DFT results

According to DD-PBE0 on r2SCAN+rVV10 geometries, Sn-substituted perovskite BaTiO3 (5 Sn on Ti sites per 8 formula units) (one quasi-random cell, stress-free, space group Amm2) (remark: not checked against measurements) has a calculated band gap of 4.15 eV. According to rev-vdW-DF2//r2SCAN+rVV10, the etch step (*Si)2Si(OH)2 + HF(g) → (*Si)SiF(OH)2 + *SiH (HF breaking the Si-Si back bond; once the site has reacted with 1 H2O) on Si(111) terminated with one H per outermost Si atom (1.15 nm² cell) (remark: not checked against measurements) has an adsorption energy before reaction (negative if bound) of -0.50 eV and a reaction energy (from the separated reactants to the product) of -1.04 eV. At the PBE0-D3(BJ)/SMD//B3LYP-D4 with no outer waters level, the aqueous conversion of [Co(C2H2O2S)(H2O)4] (octahedral, quartet, ligand bound by 1 carboxyl O and 1 thiol S) to [Co(C2H2O2S)(H2O)5] (octahedral, quartet, ligand bound by 1 thiol S) (balanced by liquid water; ligand, in any protonation state: thioglycolate) (remark: not checked against measurements) shows a standard Gibbs energy change at 25 °C of 29.9 kJ/mol. At the TASK on r2SCAN geometries level, 3C-SiC (F-43m) at a substitutional Al doping level of 4.5×10²⁰/cm³ (0.926% of C sites) (periodic array of neutral dopants, at the undoped r2SCAN lattice, no spin-orbit coupling) (remark: not checked against measurements) shows a calculated change in the band gap on doping (between the host-like band edges) of 0.077 eV. At the RPBE//rev-vdW-DF2 level, the reaction Nb(CH3O)5(g) + 2 SiH4(g) → NbSi2(s) + 5 CO(g) + 23/2 H2(g) (remark: this method missed its lab check, putting depositions too far uphill) shows an electronic reaction energy of 8.23 eV, a reaction free energy with each gas at 1 bar (200 °C) of -1.81 eV, a reaction free energy with each gas at 1 bar (300 °C) of -3.50 eV and a reaction free energy with each gas at 1 bar (400 °C) of -5.20 eV. At the optB88-vdW//rev-vdW-DF2 level, the reaction SiClCH2CHCH2* → CH2CHCH2* + SiCl* on Si-terminated MnP-type RhSi(011) (axes b < a < c) (remark: the same calculation in rev-vdW-DF2 missed its lab check) shows an activation barrier from the adsorbed reactant of 0.60 eV. At the ωB97X-D3(BJ) level, gaseous TaCl3 (name: tantalum trichloride) (remark: a ground state's spin is unsure) shows a harmonic wavenumber (mode 1 of 6 in ascending order) of 34 cm-1, a harmonic wavenumber (mode 2 of 6 in ascending order) of 85 cm-1, a harmonic wavenumber (mode 3 of 6 in ascending order) of 91 cm-1, a harmonic wavenumber (mode 4 of 6 in ascending order) of 390 cm-1, a harmonic wavenumber (mode 5 of 6 in ascending order) of 390 cm-1 and a harmonic wavenumber (mode 6 of 6 in ascending order) of 427 cm-1. According to HSE06 on r2SCAN geometries, an O atom (neighbours Ga at 1.84 Å (which has 3 O), Ga at 1.92 Å (4 O), In at 2.12 Å (6 O); 2.73 Å from the defect) at an O vacancy (charge +1; the missing O was bonded to 3 In and 1 Ga; nearest metals Ga at 1.8 Å, In at 2.3 Å, In at 2.6 Å, In at 2.7 Å and In at 3.7 Å) in a-InGaZnO (In:Ga:Zn = 3:2:1) (remark: a learned potential made the glass; this form is never the stable one in HSE06) has a net s spin on the atom (in its PAW sphere) of 0.008 electrons and a net p spin on the atom (in its PAW sphere) of 0.044 electrons.